{"formula": "orthorhombic GdScS3", "sg": "Pnma", "xc": "r²SCAN with the gap of HSE06, with independent particles", "extinction coefficient κ of the film at a wavelength of 193 nm": 1.64, "optical constant n of the film at a wavelength of 193 nm": 2.34}